First-principles data

AlN(0001), with three F for every four top Al atoms, surface Al atom (bonded to 3 N and F; 1.8 Å below the adsorbate-free surface's top heavy atom; one of 2 alike) beside intact adsorbed SiH4, coverage 1.00 per nm² by r2SCAN+rVV10 (remark: the slab has an unscreened polarization field; a bond of the surface opens) -> shortest Al–N bond 1.86 angstrom, longest Al-N bond distance 1.92 angstrom, Al-F bond distance 1.91 angstrom